With r2SCAN, we obtain for KBaNbMoO6 (space group P-43m) a bulk modulus K of 183 GPa. Calculations on Fe9F29 (space group P6_3/m) with r²SCAN+U yield a bulk modulus K of 21 GPa.